First-principles data

* trigonal scandium copper gallium oxide ScCu2GaO4 in #164: r2SCAN meta-GGA heat of formation -2.02 eV per atom
* monoclinic Fe2P2O7 in #12: r2SCAN meta-GGA heat of formation -2.02 eV per atom
* Sc2GeSe in P63/mmc: r2SCAN+SOC heat of formation -1.43 eV per atom
* orthorhombic ordered Zn0.25Hg0.75Se in #38: DFT-LDA heat of formation -0.25 eV per atom
* orthorhombic Ti2NbCoIr2Al6 in #38: SevenNet-l3i5 (machine-learned potential) (remark: doubtful: it relaxed to a cell whose proportions differ from the given one's by over 8%) heat of formation -0.56 eV per atom
* MgAu2SiSe4 in Pmn21: HSE06 hybrid DFT heat of formation -0.52 eV per atom
* orthorhombic molybdenum tungsten hydride Mo2WH3 in #63: RPA@r2SCAN heat of formation 0.11 eV per atom
* monoclinic AuAsS2 in #6: BEEF-vdW heat of formation -0.03 eV per atom
* monoclinic strontium calcium cadmium sulfide SrCa4CdS6 in #12: AM05 (remark: doubtful: it includes the strain energy of another functional's geometry) heat of formation -1.80 eV per atom
* HfTiSe2Te2 in P2/m: DFT-LDA heat of formation -1.00 eV per atom
* TiTaWRu in P4mm: vdW-DF2 heat of formation -0.35 eV per atom
* monoclinic intermetallic VNi5 in #12: optB86b-vdW (remark: doubtful: it includes the strain energy of another functional's geometry) heat of formation -0.18 eV per atom
* orthorhombic VSiC2 in #31: r2SCAN meta-GGA heat of formation -0.02 eV per atom
* MgTlO6I in P312: HSE06 hybrid DFT heat of formation -0.92 eV per atom
* Ga3AlAsSb2P in Pm: PET-OMAD-S (machine-learned potential) heat of formation -0.24 eV per atom
* hexagonal ordered Mo0.25W0.75Te2 in #187: DFT-LDA (remark: doubtful: it includes the strain energy of another functional's geometry) heat of formation -0.06 eV per atom